Computed values

sigma-5 (310)[001] symmetric tilt grain boundary in fcc Cu with Ge impurity, solute replacing Cu at 1.1 Å from the GB plane, coverage of 1 atom per 0.81 nm²; r²SCAN (remark: this method missed its lab check); impurity segregation energy with respect to the substitutional position in bulk Cu (negative = attractive) -0.39 eV
Zn at the coincidence interface of Cu(111) with Ta-terminated WC-type TaN(0001), substituting on the most compressed Cu site, one solute atom per 0.66 nm², matched at 4:3 surface cells, rotated by 30°, TaN strained by -0.6% and -0.6%; r²SCAN (remark: not checked against measurements; an idealized interface, with no sites tried inside the TaN); impurity segregation energy with respect to the substitutional position in bulk Cu (negative = attractive) -0.02 eV
Zn segregant at the N-terminated Cu(111)/TiN(111) coincidence interface, one solute atom per 0.66 nm², with TiN strained -2.4% and -2.4% to fit a 4:3 surface-cell match at 30° rotation; PBEsol (remark: not checked against measurements; an idealized interface, with no sites tried inside the TiN); lowest segregation energy, referenced to a substitutional site in bulk Cu (negative values favour segregation) -0.01 eV